Task: estimate the optB88-vdW//r2SCAN+rVV10 result for the reaction [C8H17O3P]H* + RuO4 → [C8H17O3P]ORuO2(OH)* at a full inhibitor layer of octylphosphonic acid (bound by OctPO3H2 + OH* → PC8H18O3* + H2O; 0.7 per nm²) on methylated a-SiO2 representing SiOCH, with surface densities of 2.8 nm⁻² for Si-CH3 and 1.4 nm⁻² for OH (1.45 nm² cell) (remark: not checked against measurements; one patch of a glass that a learned potential made; the slab may have a lower form).
Answer: transition-state energy (relative to the separated reactants) 0.53 eV, activation barrier (from the adsorbed state) 1.02 eV and reaction energy (from the separated reactants to the adsorbed products) -1.33 eV

Q: What does r2SCAN+rVV10 give for the reaction SiMe3(NMe2) → SiMe3* + NMe2* (dissociative adsorption) on bare TiN(100) (1.16 nm² cell) (remark: this method missed its lab check on barriers; a lower path may exist)?
A: The transition-state energy (relative to the separated reactants) is 0.04 eV and the reverse barrier is 0.61 eV.

Task: estimate the optB88-vdW//r2SCAN+rVV10 result for the reaction O-H* + MoCp2H2 → O-MoH2(C5H5)* + CpH (MoCp2H2 = bis(cyclopentadienyl)dihydridomolybdenum) at a full inhibitor layer of (dimethylamino)trimethylsilane (bound by SiMe3(NMe2) + H* → SiC3H9* + C2H7N; 2.7 per nm²), less one molecule per cell, on a-Al2O3 with a surface OH coverage of 7.2 per nm² (1.11 nm² cell) (remark: not checked against measurements; one patch of a glass that a learned potential made; the slab has a lower form).
Answer: transition-state energy (relative to the separated reactants) 1.06 eV, activation barrier (from the adsorbed state) 2.14 eV, shift of the transition-state energy by the inhibitor (inhibited less uninhibited surface, each at its best site) 0.74 eV, reaction energy (from the separated reactants to the adsorbed products) 0.15 eV and reaction energy (from the separated reactants to the separated products) 0.38 eV

Q: What does r2SCAN+rVV10 give for the reaction AlCl3 → AlCl2* + Cl* at a full inhibitor layer of aniline (bound by aniline → C6H6N* + ½ H2; 2.0 per nm²) on clean (110) surface of tungsten (1.48 nm² cell) (remark: not checked against measurements)?
A: The transition-state energy (relative to the separated reactants) is -2.45 eV, the activation barrier (from the adsorbed state) is 0.33 eV and the reaction energy (from the separated reactants to the adsorbed products) is -2.89 eV.

Q: What does optB88-vdW//r2SCAN+rVV10 give for the reaction Ru(tmm)(CO)3 → Ru(tmm)(CO)2* + CO (Ru(tmm)(CO)3 = tricarbonyl(trimethylenemethane)ruthenium) at a full inhibitor layer of acetic acid (bound by AcOH + OH* → C2H3O2* + H2O; 6.7 per nm²), less one molecule per cell, on amorphous HfO2 with 6.7 OH per nm² (1.19 nm² cell) (remark: not checked against measurements; a surface atom is drawn up, over an unknown barrier; from a constrained structure, not a true saddle; one patch of a glass that a learned potential made)?
A: The transition-state energy (relative to the separated reactants) is 3.92 eV, the activation barrier (from the adsorbed state) is 4.62 eV and the shift of the transition-state energy by the inhibitor (inhibited less uninhibited surface, each at its best site) is 3.35 eV.

Q: What does optB88-vdW//r2SCAN+rVV10 give for the reaction HfCp2Me2 → C12H15Hf* + H* (by C-H scission; HfCp2Me2 = bis(cyclopentadienyl)dimethylhafnium) at a full inhibitor layer of pyridine (bound by pyridine → pyridine*; 2.5 per nm²) on clean (0001) surface of ruthenium (1.57 nm² cell) (remark: not checked against measurements; the inhibitors move aside, over an unknown barrier)?
A: The transition-state energy (relative to the separated reactants) is 1.05 eV, the activation barrier (from the adsorbed state) is 1.95 eV, the shift of the transition-state energy by the inhibitor (inhibited less uninhibited surface, each at its best site) is 2.02 eV and the reaction energy (from the separated reactants to the adsorbed products) is 0.05 eV.

Q: What does r2SCAN+rVV10 give for the reaction NH2* + FC6H4NH2 → C6H5FN* + NH3 on a-Si3N4 surface bearing 4.3 NH2 groups and 4.3 NH groups per nm² (1.16 nm² cell) (remark: this method missed its lab check on barriers; its edge-sharing tetrahedra may be unusually reactive; one patch of a glass that a learned potential made; the slab has a lower form)?
A: The transition-state energy (relative to the separated reactants) is 0.93 eV.

Task: estimate the r2SCAN+rVV10 result for the reaction HfCp(NMe2)3 → C11H22HfN3* + H* (by C-H scission; HfCp(NMe2)3 = (cyclopentadienyl)tris(dimethylamido)hafnium) at a full inhibitor layer of 1-octanethiol (bound by OctSH → C8H17S* + ½ H2; 6.1 per nm²), less one molecule per cell, on clean (111) surface of copper (1.48 nm² cell) (remark: not checked against measurements; a lower path may exist; a surface atom is drawn up, over an unknown barrier; from a constrained structure, not a true saddle).
Answer: transition-state energy (relative to the separated reactants) 5.39 eV, activation barrier (from the adsorbed state) 5.96 eV and shift of the transition-state energy by the inhibitor (inhibited less uninhibited surface, each at its best site) 6.04 eV

Q: What does optB88-vdW//r2SCAN+rVV10 give for the reaction AcOH → C2H3O2* + H* (by C-H scission; AcOH = acetic acid) on clean C54-TiSi2(001) (1.57 nm² cell) (remark: r2SCAN+rVV10 missed its lab check on barriers; the slab has a lower form)?
A: The transition-state energy (relative to the separated reactants) is -0.42 eV.